Compound, Space group, Theory, Result
monoclinic RbVOF4, P21/c, r²SCAN, electron density of states mass 47 m_e; effective density of conduction states at 300 K 8.2e+21 per cm³; distance to the next conduction band 0.00 eV; hole mass 8.1 m_e; hole density of states mass 11 m_e; effective density of valence states at 300 K 8.6e+20 per cm³
tetragonal La2CdO2Se2, P42/nmc, r²SCAN, electron density of states mass 0.34 m_e; effective density of conduction states at 300 K 5.1e+18 per cm³; distance to the next conduction band 0.13 eV; hole mass 1.0 m_e; hole density of states mass 2.5 m_e; effective density of valence states at 300 K 1e+20 per cm³
cubic NaIrPbH6, F-43m, r²SCAN, electron density of states mass 1.1 m_e; effective density of conduction states at 300 K 2.7e+19 per cm³; distance to the next conduction band 2.95 eV; hole mass 1.8 m_e; hole density of states mass 7.6 m_e; effective density of valence states at 300 K 5.2e+20 per cm³
monoclinic Ho2Te4O11, C2/c, r²SCAN, electron density of states mass 4.6 m_e; effective density of conduction states at 300 K 2.4e+20 per cm³; distance to the next conduction band 0.00 eV; hole mass 2.4 m_e; hole density of states mass 2.8 m_e; effective density of valence states at 300 K 1.2e+20 per cm³
monoclinic C13H9ClN2O2, P21, r2SCAN+rVV10, electron density of states mass 5.1 m_e; effective density of conduction states at 300 K 2.9e+20 per cm³; distance to the next conduction band 0.00 eV; hole mass 7.1 m_e; hole density of states mass 12 m_e; effective density of valence states at 300 K 1.1e+21 per cm³
rhombohedral Ge3As2Te6, R-3m, r2SCAN+rVV10, electron density of states mass 0.75 m_e; effective density of conduction states at 300 K 1.6e+19 per cm³; distance to the next conduction band 0.00 eV; hole mass 0.20 m_e; hole density of states mass 0.28 m_e; effective density of valence states at 300 K 3.7e+18 per cm³
rhombohedral Pr(HCO2)3 (praseodymium formate), R3m, r²SCAN, electron density of states mass 2.1 m_e; effective density of conduction states at 300 K 7.8e+19 per cm³; distance to the next conduction band 0.00 eV; hole mass 2.4 m_e; hole density of states mass 19 m_e; effective density of valence states at 300 K 2e+21 per cm³
monoclinic Tl6Br3ClF2, C2/m, r2SCAN+rVV10, electron density of states mass 0.58 m_e; effective density of conduction states at 300 K 1.1e+19 per cm³; distance to the next conduction band 1.07 eV; hole mass 0.40 m_e; hole density of states mass 0.41 m_e; effective density of valence states at 300 K 6.6e+18 per cm³
(N2H5)2(C6O4Cl2), P21/c, r2SCAN+rVV10, electron density of states mass 12 m_e; effective density of conduction states at 300 K 9.8e+20 per cm³; distance to the next conduction band 0.00 eV; hole mass 8.3 m_e; hole density of states mass 11 m_e; effective density of valence states at 300 K 9.6e+20 per cm³
rhombohedral TlTbS2, R-3m, r2SCAN+rVV10, electron density of states mass 3.1 m_e; effective density of conduction states at 300 K 1.4e+20 per cm³; distance to the next conduction band 0.02 eV; hole mass 0.36 m_e; hole density of states mass 0.39 m_e; effective density of valence states at 300 K 6.2e+18 per cm³
orthorhombic KBi(SO4)Cl2, P212121, r²SCAN, electron density of states mass 5.1 m_e; effective density of conduction states at 300 K 2.9e+20 per cm³; distance to the next conduction band 0.00 eV; hole mass 4.0 m_e; hole density of states mass 3.2 m_e; effective density of valence states at 300 K 1.5e+20 per cm³
SmCo(SeO3)2Cl, P-1, r2SCAN+U, electron density of states mass 13 m_e; effective density of conduction states at 300 K 1.2e+21 per cm³; distance to the next conduction band of its spin 0.05 eV; distance to the conduction bottom of the other spin 0.16 eV; hole mass 44 m_e; hole density of states mass 11 m_e
alpha-Mg3Bi2, P-3m1, r2SCAN+rVV10, electron density of states mass 0.65 m_e; effective density of conduction states at 300 K 1.3e+19 per cm³; distance to the next conduction band 1.04 eV; hole mass 0.20 m_e; hole density of states mass 0.51 m_e; effective density of valence states at 300 K 9.1e+18 per cm³
Fe2Ge3, P-4c2, r²SCAN, electron density of states mass 2.3 m_e; effective density of conduction states at 300 K 8.9e+19 per cm³; distance to the next conduction band of its spin 0.19 eV; distance to the conduction bottom of the other spin 0.03 eV; hole mass 1.5 m_e; hole density of states mass 3.5 m_e
CaP4, P21/c, r²SCAN, electron density of states mass 1.8 m_e; effective density of conduction states at 300 K 6.1e+19 per cm³; distance to the next conduction band 0.84 eV; hole mass 0.65 m_e; hole density of states mass 0.69 m_e; effective density of valence states at 300 K 1.4e+19 per cm³
CaHg3F8, Pm-3m, r²SCAN, electron density of states mass 0.42 m_e; effective density of conduction states at 300 K 6.9e+18 per cm³; distance to the next conduction band 3.29 eV; hole mass 9.8 m_e; hole density of states mass 22 m_e; effective density of valence states at 300 K 2.5e+21 per cm³
K3NaAu2As2, Pm, r2SCAN+rVV10, electron density of states mass 0.40 m_e; effective density of conduction states at 300 K 6.4e+18 per cm³; distance to the next conduction band 0.57 eV; hole mass 1.8 m_e; hole density of states mass 1.9 m_e; effective density of valence states at 300 K 6.4e+19 per cm³
tetragonal Cs2PtI2Br4, I4/mmm, r2SCAN+rVV10, electron density of states mass 0.48 m_e; effective density of conduction states at 300 K 8.2e+18 per cm³; distance to the next conduction band 0.90 eV; hole mass 1.2 m_e; hole density of states mass 3.4 m_e; effective density of valence states at 300 K 1.5e+20 per cm³
KBeMnS3, Cmcm, r²SCAN, electron density of states mass 5.8 m_e; effective density of conduction states at 300 K 3.5e+20 per cm³; distance to the next conduction band of its spin 0.00 eV; hole mass 1.4 m_e; hole density of states mass 4.9 m_e; effective density of valence states at 300 K 2.7e+20 per cm³
TlPbTmCl6, P-31c, r2SCAN+rVV10, electron density of states mass 1.4 m_e; effective density of conduction states at 300 K 4.2e+19 per cm³; distance to the next conduction band 0.00 eV; hole mass 1.4 m_e; hole density of states mass 1.4 m_e; effective density of valence states at 300 K 4.3e+19 per cm³
tetragonal K4Ni3F10, I4/mmm, r2SCAN+U, electron density of states mass 5.9 m_e; effective density of conduction states at 300 K 3.6e+20 per cm³; distance to the next conduction band of its spin 0.01 eV; hole mass 43 m_e; hole density of states mass 26 m_e; effective density of valence states at 300 K 3.4e+21 per cm³
trigonal Y2CClF, P3m1, r2SCAN+rVV10, electron density of states mass 1.8 m_e; effective density of conduction states at 300 K 6.3e+19 per cm³; distance to the next conduction band 2.77 eV; hole mass 3.8 m_e; hole density of states mass 9.9 m_e; effective density of valence states at 300 K 7.8e+20 per cm³
monoclinic NH4VO2(SO4)·3H2O, P21, r2SCAN+rVV10, electron density of states mass 8.9 m_e; effective density of conduction states at 300 K 6.6e+20 per cm³; distance to the next conduction band 0.00 eV; hole mass 47 m_e; hole density of states mass 24 m_e; effective density of valence states at 300 K 3e+21 per cm³
TlBa2MnCl8, P-1, r2SCAN+U+rVV10, electron density of states mass 7.6 m_e; effective density of conduction states at 300 K 5.2e+20 per cm³; distance to the next conduction band of its spin 3.24 eV; distance to the conduction bottom of the other spin 2.37 eV; hole mass 1.8 m_e; hole density of states mass 6.1 m_e
monoclinic RbTl2InBr4, P2/m, r2SCAN+rVV10, electron density of states mass 0.66 m_e; effective density of conduction states at 300 K 1.3e+19 per cm³; distance to the next conduction band 0.28 eV; hole mass 0.40 m_e; hole density of states mass 0.49 m_e; effective density of valence states at 300 K 8.6e+18 per cm³
triclinic CsPdHCl6, P-1, r2SCAN+rVV10, electron density of states mass 8.8 m_e; effective density of conduction states at 300 K 6.5e+20 per cm³; distance to the next conduction band 0.33 eV; hole mass 6.1 m_e; hole density of states mass 9.8 m_e; effective density of valence states at 300 K 7.7e+20 per cm³
Sc2OI3, C2/m, r2SCAN+rVV10, electron density of states mass 1.5 m_e; effective density of conduction states at 300 K 4.8e+19 per cm³; distance to the next conduction band 0.73 eV; hole mass 8.2 m_e; hole density of states mass 9.1 m_e; effective density of valence states at 300 K 6.9e+20 per cm³
Sr2PdTiO6, Fm-3m, r²SCAN, electron density of states mass 3.6 m_e; effective density of conduction states at 300 K 1.7e+20 per cm³; distance to the next conduction band 0.00 eV; hole mass 2.6 m_e; hole density of states mass 12 m_e; effective density of valence states at 300 K 1.1e+21 per cm³
tetragonal Cs2CuBrCl6, I4/mmm, r2SCAN+rVV10, electron density of states mass 1.7 m_e; effective density of conduction states at 300 K 5.5e+19 per cm³; distance to the next conduction band 1.72 eV; hole mass 1.0 m_e; hole density of states mass 6.9 m_e; effective density of valence states at 300 K 4.5e+20 per cm³
monoclinic Ag2CdSiSe2S2, C2, r²SCAN, electron density of states mass 0.18 m_e; effective density of conduction states at 300 K 1.9e+18 per cm³; distance to the next conduction band 1.60 eV; hole mass 1.1 m_e; hole density of states mass 2.5 m_e; effective density of valence states at 300 K 9.8e+19 per cm³
monoclinic In2ThBr6, C2/c, r2SCAN+rVV10, electron density of states mass 2.0 m_e; effective density of conduction states at 300 K 6.9e+19 per cm³; distance to the next conduction band 0.13 eV; hole mass 2.8 m_e; hole density of states mass 6.6 m_e; effective density of valence states at 300 K 4.2e+20 per cm³
monoclinic DySCl, P21/c, r²SCAN, electron density of states mass 1.7 m_e; effective density of conduction states at 300 K 5.5e+19 per cm³; distance to the next conduction band 0.04 eV; hole mass 0.91 m_e; hole density of states mass 4.2 m_e; effective density of valence states at 300 K 2.2e+20 per cm³